Tl2ZrSe3 in P21/m, No. 11 | r2SCAN meta-GGA | V/N 28.8 Å^3/atom
BaSi4O9 in P-6c2 | HSE06 hybrid DFT | calculated band gap 6.24 eV
Ti4Zn3Al in Pmmm, No. 47 | r2SCAN meta-GGA | calculated band gap 0.00 eV
tetragonal ZrOS in P4/nmm, No. 129 | r2SCAN meta-GGA | density 5.60 g/cc | signed distance to the hull of all other phases (positive above) 29 meV atom⁻¹ | cohesive energy (E_coh) 6.60 eV per atom [observed: ZrOS (cubic, P213): density = 4.87 g/cm³]